compound & symmetry & system & theory & remark & WF [eV] \\
\hline
Mo3Ru5 & P-6m2 & (11-20) surface, 5.5 Å film & r2SCAN meta-GGA & - & 4.41 \\
Ta5Te2 & I4/mmm & 2D sheet, 1 monolayer & HSE12s & doubtful & 3.90 \\
ZrTe3 & - & neutral Zr vacancy in a sheet, 32-atom cell & EV93 & doubtful & 4.52 \\
La5ScZn4 & - & (110) film, about 8 Å thick & r2SCAN meta-GGA & - & 3.08 \\
InAlS3 & - & substitutional Cl on the S site (site 1 of 3) in a sheet, 1 of 24 replaced & r2SCAN meta-GGA & doubtful & 4.41 \\
YSc2Te4 & - & thin film exposing the (001) face, roughly 13 angstroms thick, using the ordered phase's crystallographic axes, outermost tellurium atoms replaced by selenium & r2SCAN meta-GGA & - & 4.48 \\
LaAuGaAl2 & Imm2 & (100) surface plane, thickness t = 6.5 Å & DFT-LDA & - & 4.07 \\
Pd5Al2 & C2/c & (001) surface plane, thickness t = 10.7 Å & GGA-PBEsol & - & 4.69 \\
FeCo3Pd2 & P3m1 & (11-20) surface plane, thickness t = 5.2 Å & HSE06 hybrid DFT & doubtful & 4.22 \\
In2Al & Fddd & (010) surface, 4.8 Å film & GGA-PBEsol & - & 4.25 \\
Sc4Au3Ge & R-3m & (10-10) surface, 6.8 Å film & TASK & - & 2.86 \\
FePt2 & I4_1/amd & (001) surface plane, thickness t = 23.0 Å & DFT-LDA & - & 5.17 \\
La2Au2Al & P4/mbm & (101) surface plane, thickness t = 10.8 Å & r2SCAN+D3(BJ)+SOC & - & 2.82 \\
Ta5NbMo6 & Immm & (001) surface, 20.3 Å film & r2SCAN meta-GGA & - & 4.66 \\
Ca2Mg5Y & I4/mmm & (100) surface, 5.3 Å film & GGA-PBEsol & - & 3.30 \\
SrCo2GeP & I4mm & (100) surface, 5.7 Å film & r2SCAN+rVV10 & - & 3.69 \\